Calculated properties

β-Si3N4(0001) with 6.0 NH2 and 6.0 NH per nm², reaction N-H* + Si(OMe)4 → N-Si(OMe)3* + MeOH (first ligand exchange), 1.50 nm² cell; HSE06-D3(BJ)//r²SCAN+rVV10 with a CCSD(T) cluster correction (remark: r2SCAN+rVV10 missed its lab check on barriers; a higher saddle may lie on the way); energy barrier relative to the adsorbed reactants: 1.27 eV; energy of the transition state with respect to the infinitely separated reactants: 0.56 eV; reverse activation barrier Ea,r with respect to the adsorbed products: 0.88 eV; overall ΔE‡ including the desorption step (greatest rise from any state to any that follows it): 1.27 eV
a-GaZnO (Ga:Zn = 2:1), O atom (bonded to 1 Ga and 2 Zn; 2.17 Å from the defect) at an O vacancy holding one H (charge +1; as H on metal; the missing O was bonded to 2 Ga and 1 Zn; nearest metals Ga at 2.1 Å, Zn at 2.4 Å, Ga at 2.5 Å, Ga at 2.6 Å and Zn at 3.2 Å); DFT (r2SCAN) (remark: such values missed their lab check; a learned potential made the glass); ¹⁷O QCC (C_Q): 6.08 MHz; quadrupolar asymmetry: 0.77
Ga₂O₃(010) (β phase) with a hydroxylated surface of 5.8 terminal and 5.8 bridging OH per square nanometre, etch step *Ga + *OH + HF(g) + H2O(g) → *Ga-F + H2O(g) + H2O(g) (HF turning OH into H2O, with H2O as the proton's relay), supercell cross-section 1.37 nm²; RPBE//r²SCAN+rVV10 (remark: not checked against measurements; a barrierless path may exist; a higher saddle may lie on the way; the saddle covers only a later part of the step); reaction barrier relative to the initial structure of the pathway: 0.01 eV; ETS (relative to separated reactants): -0.76 eV
second activated complex formed as water breaks the Ge–O bond of Ge(OH)₃-OGe(OH)₃ (a cluster mimicking GeO₂) in an aqueous medium, 6 further explicit waters, in pure water, associative path; at this point: H transfer; B3LYP-D4/C-PCM; Ge-O bond distance (bond to the leaving group): 1.804 Å; magnitude of the imaginary wavenumber: 380 cm-1